{"compound": "cubic Sr21In8Pb7", "space_group": "Fm-3m, no. 225", "method": "DFT-r2SCAN", "nearest neighbours (In–In) [Å]": 3.01, "nearest neighbours (Sr–In) [Å]": 3.42, "nearest neighbours (Sr–Pb) [Å]": 3.51}
{"compound": "CsCl-type nickel monosilicide", "method": "DFT-r2SCAN", "nearest neighbours (Ni–Si) [Å]": 2.42}
{"compound": "orthorhombic ScRhO3", "space_group": "Cmcm, no. 63", "method": "DFT-r2SCAN", "nearest neighbours (Rh–O) [Å]": 2.00, "nearest neighbours (Sc–O) [Å]": 2.08}
{"compound": "monoclinic RuHCl6", "space_group": "C2/m, no. 12", "method": "r2SCAN+rVV10", "nearest neighbours (H–Cl) [Å]": 1.56, "nearest neighbours (Ru–Cl) [Å]": 2.27}
{"compound": "hexagonal InTaS2", "space_group": "P63/mmc, no. 194", "method": "DFT-r2SCAN", "nearest neighbours (Ta–S) [Å]": 2.46, "nearest neighbours (In–S) [Å]": 2.85}
{"compound": "monoclinic CuMgAs2O7", "space_group": "P21/c, no. 14", "method": "DFT-r2SCAN", "nearest neighbours (As–O) [Å]": 1.65, "nearest neighbours (Cu–O) [Å]": 1.93, "nearest neighbours (Mg–O) [Å]": 2.02}
{"compound": "tetragonal Ba2Ga", "space_group": "I4/mmm, no. 139", "method": "r2SCAN+rVV10", "nearest neighbours (Ba–Ga) [Å]": 3.46}
{"compound": "MgHfCu4", "space_group": "F-43m", "method": "DFT-r2SCAN", "nearest neighbours (Cu–Cu) [Å]": 2.46, "nearest neighbours (Hf–Cu) [Å]": 2.89, "nearest neighbours (Mg–Cu) [Å]": 2.89}
{"compound": "monoclinic Zn3PCl3", "space_group": "Pm, no. 6", "method": "r2SCAN+rVV10", "nearest neighbours (Zn–P) [Å]": 2.25, "nearest neighbours (Zn–Cl) [Å]": 2.29}
{"compound": "LaAuO3", "space_group": "P21/m", "method": "DFT-r2SCAN", "nearest neighbours (Au–O) [Å]": 2.00, "nearest neighbours (La–O) [Å]": 2.41}
{"compound": "tetragonal BaCu2Ga2", "space_group": "I4/mmm, no. 139", "method": "DFT-r2SCAN", "nearest neighbours (Cu–Ga) [Å]": 2.42, "nearest neighbours (Ba–Cu) [Å]": 3.56}
{"compound": "monoclinic BaW16O42(P2O7)2", "space_group": "C2/m, no. 12", "method": "r2SCAN+U", "nearest neighbours (P–O) [Å]": 1.49, "nearest neighbours (W–O) [Å]": 1.77, "nearest neighbours (Ba–O) [Å]": 2.74}